## polar orthorhombic (Pca21) Hf0.5Zr0.5O2 with Sc on 6.25% of the cation sites and compensating vacancies on 1.56% of the O sites, (111) film at 0% biaxial strain, one quasi-random Hf15Zr15Sc2O63 cell, single domain, axis 1 the long one and 3 along the polarization as counted from fluorite
DFT (PBEsol) results
remark: not checked against measurements
piezoelectric constant d33,f of a clamped film (along its normal): -1.42 pm/V

## Cr–Ta pair (neutral atoms, isolated), lowest-energy electronic state found
scalar-relativistic r²SCAN results
highest occupied orbital energy (0.3 Å apart): -5.55 eV
highest occupied orbital energy (0.35 Å apart): -5.45 eV
highest occupied orbital energy (0.4 Å apart): -4.68 eV
highest occupied orbital energy (0.45 Å apart): -3.03 eV
highest occupied orbital energy (0.5 Å apart): -3.22 eV
highest occupied orbital energy (0.6 Å apart): -2.60 eV

## O vacancy occupied by two H in amorphous In-Ga-Zn oxide with In:Ga:Zn = 5:1:6, site average
HSE06 (relaxed in HSE06) + transition-state theory with r²SCAN prefactors results
remark: a learned potential made the glass; not checked against measurements
log10 of the lowest-barrier hop's rate per second (charge 0, H moves among the metals, at 100 °C): 3.6
log10 of the lowest-barrier hop's rate per second (charge 0, H moves among the metals, at 250 °C): 6.3
log10 of the lowest-barrier hop's rate per second (charge 0, H moves among the metals, at 400 °C): 7.8

## Mo(NMe2)4 adsorbed on bare Ru(0001), coverage 0.99 per nm², intact
vdW-DF2 results
remark: the same calculation in r2SCAN+rVV10 missed its lab check
adsorption energy (negative if bound): -2.03 eV

## reaction MoH(Cp)* → MoH* + (Cp)* on Si-terminated tetragonal MoSi2(112)
r²SCAN+rVV10//rev-vdW-DF2 results
remark: this method puts whole depositions too far uphill; the surface itself rearranges
reaction energy (each species adsorbed separately): 1.61 eV

## Zn–Ge pair (neutral atoms, isolated), ΔE = E_pair − ΣE_atom, lowest electronic state identified
scalar-relativistic MP2 results
remark: not checked against measurements
interaction energy (1.2 Å apart): 38.83 eV
interaction energy (1.3 Å apart): 24.61 eV
interaction energy (1.4 Å apart): 15.66 eV
interaction energy (1.5 Å apart): 9.907 eV
interaction energy (1.6 Å apart): 6.151 eV
interaction energy (1.8 Å apart): 1.820 eV

## interstitial O at the coincidence interface of tetragonal MoSi2(110) with TiN(001), one solute atom per 1.06 nm², matched at 6:12 surface cells, rotated by 1.7°, TiN strained by 2.7% and -3.8%
r2SCAN meta-GGA results
remark: this method missed its lab check; an idealized interface, with no sites tried inside the TiN
Rice-Wang change in the work of separation per solute atom (negative if embrittling) (solute on the MoSi2 fracture surface): -1.15 eV
change in the work of separation per area (solute on the MoSi2 fracture surface): -0.17 J/m²

## Hf(NH2)Cl4* → HfCl4* + NH2* on Hf/N-terminated HfN(100)
harmonic transition-state theory on r²SCAN+rVV10//rev-vdW-DF2 results
remark: the same calculation in rev-vdW-DF2 missed its lab check on barriers; the program warned about an electronic state
log10 of the forward rate constant in s⁻¹ (200 °C): 0.5
log10 of the forward rate constant in s⁻¹ (300 °C): 2.6
log10 of the forward rate constant in s⁻¹ (400 °C): 4.1
log10 of the backward rate constant in s⁻¹ (300 °C, per site at unit coverages): 4.8

## (111) surface of cubic bixbyite Y2O3, initially clean, following adsorption of 4.6 HCl nm⁻², reaction HCl(g) → HCl(surface, split or whole), surface unit cell of 1.94 nm²
(RPA+rSE)@PBEsol//r²SCAN+rVV10 results
remark: not checked against measurements; a rebuilt layer, which a real surface needn't reach; rSE may overbind here
mean reaction energy (from zero up to this coverage): -2.43 eV

## C2H5(ads) → C2H4(ads) + H(ads) on θ-CuAl2(001) (Al termination, O precoverage 10.9 nm⁻²), 1.46 nm² surface supercell
r²SCAN+rVV10//rev-vdW-DF2 results
remark: the same calculation in rev-vdW-DF2 missed its lab check on clean surfaces' barriers; the surface itself rearranges; an adsorbed state may be short-lived; the layer has a lower arrangement that the search missed; may include a further rebuilding of the surface
activation barrier from the adsorbed reactant: 1.41 eV

## clean (0001) facet of α-Al2O3, reaction Al* + Hdmae(g) → Al(dmae)* + H* (on O) (dmae = 2-dimethylaminoethoxide) at a top Al atom (originally bonded to 3 O), surface unit cell of 1.37 nm²
ωB97M-V//r²SCAN+rVV10 results
remark: not checked against measurements
reaction energy of the ligand's uptake: -3.57 eV

## (101)-oriented α-cristobalite SiO2 with 4.9 × 10¹⁴ surface OCH3 groups/cm², surface O atom (bonded to 2 Si; 2.7 Å below the surface's top heavy atom; one of 16 alike)
r²SCAN+rVV10 results
shortest bond length O-Si: 1.61 Å
longest bond length O-Si: 1.62 Å